Simulation summary

Crystal; Case; Functional; Remark; Result
4H-silicon carbide; Be_Si–F_C, lowest-energy structure taken separately for each charge; DD-r2SCAN; not checked against measurements; "minimum principal component of the elastic dipole tensor, charge state -1, Fermi level at the valence band maximum (positive for expansion) -12.5 eV; intermediate principal value of the elastic dipole tensor (positive = expansive) for charge state -1, Fermi level at the VBM 5.4 eV; largest principal value of the elastic dipole tensor in charge state -1 with the Fermi level at the VBM (positive for lattice expansion) 17.3 eV"
non-crystalline In–Ga–Zn oxide with [In]:[Ga]:[Zn] = 3:1:2; "O atom (bonded to 2 In and 2 Zn; 3.67 Å from the defect) at interstitial H (charge -1; as a hydroxyl; nearest metals Zn at 2.6 Å, In at 2.8 Å, Ga at 2.8 Å, In at 2.8 Å and Zn at 2.9 Å)"; r²SCAN; "not checked against measurements; a learned potential made the glass; it may ionize in a larger cell; metals trap two of the electrons, and in HSE06 such forms are almost never as stable as charge +1; without the cell's charged background, about 0.2 eV higher per unit of positive charge; with the core hole its sign may differ"; "initial-state contribution to the O 1s binding energy shift from the average over O atoms in the defect-free film 0.24 eV; O 1s binding energy shift without final-state effects, relative to the same atom in the absence of the defect -0.17 eV"
wurtzite CdS (P63mc) with Cl on 2.78% of the S sites (5.5×10²⁰ cm⁻³); periodic array of neutral dopants, at the undoped r2SCAN+rVV10 lattice, no spin-orbit coupling; r²SCAN; the same calculation in HSE06 missed its lab check; "calculated change in Eg on adding as many electrons to the undoped host in jellium -0.016 eV; blue shift of the absorption edge of the undoped host at the same electron concentration in jellium 1.077 eV; Drude effective mass of the pure host with as many conduction electrons on a homogeneous positive background 0.375 m₀; unscreened plasma energy Ep of the undoped host with an equal conduction-electron density on a uniform positive background 1.43 eV"
the gas-phase oxidative addition Cu(acac) + SiH2Cl2 → CuH(SiHCl2)(acac); acac: acetylacetonate; ωB97X-D3(BJ); "a species has a lower, rearranged form; a species is a high-lying triplet, not what would really form"; "ΔrS(298 K, 1 bar) -139.8 J/(mol K); ZPE correction to ΔH_rxn -4.1 kJ/mol"
gaseous MgS; name: magnesium monosulfide; G0W0@ωB97X-D3(BJ)//ωB97X-D3(BJ); -; binding energy of occupied level 1, counted from the highest, with levels of like energy grouped 7.8 eV
interstitial carbon near the 4H-SiC(1-100)/SiO2 interface; 6.2 Å into the 4H-SiC from interface 2, bonded to 1 C + 2 Si at charge +2, bonded to 4 Si at charge -2, Fermi level at the VBM of 4H-SiC, against graphite; HISS; "one site in one model; its depth differs with its charge; not checked against measurements"; defect formation energy in charge state -1 9.34 eV
clean (100) surface of TiN; "Cl atom (in Cl3Si; bonded to Si; one of 2 alike) of the adsorbed product of the step Si2Cl6 → SiCl3* + SiCl3* (SiCl3 = trichlorosilyl), surface coverage 0.86 nm⁻²"; r2SCAN+rVV10; the product may have lower forms; "d_Cl-Si 2.07 Å; height relative to the topmost heavy atom of the surface before adsorption 4.3 Å"
the intermediate in the aqueous cleavage of the Si-N bond of Si(NHSiH3)2(NH2)-NH2 (a cluster model of silicon nitride) by H3PO4 with H3O⁺; "3 further explicit waters, etchant at 1 mol/L, its parts already together, associative path; at this point: adduct"; ωB97M-V/SMD//B3LYP-D4; -; "Wiberg bond order (WBO) of the silicon–nitrogen bond to the leaving group 0.43; intrinsic atomic orbital (IAO) charge on the Si center 1.74 e; charge of the departing N atom in the intrinsic atomic orbital basis -0.77 e; WBI(Si–O, new bond) 0.50"